We ran GGA-PBE on the (010) surface of MgCd3O4 in Cm (5.3 Å film) and found that its electron affinity (EA) is 4.48 eV.
We ran MACE-MPA-0+D3(BJ) (machine-learned potential) on a sheet of GaGeTe in R-3m (2 layers) and found that its cleavage energy Ecl is 0.25 J/m².
When a titanium substitutional on hafnium in HfMo2 in Fd-3m, #227 (1 in 8) is calculated with r²SCAN, the D(E) averaged from about 0.4 eV below to about 0.4 eV above EF is 0.526 states/eV per atom.
We ran PET-MAD-S 1.6 (machine-learned potential) on a neutral N interstitial in Cu in Fm-3m (27-atom cell, from the pure elements) and found that its energy of formation is 2.00 eV.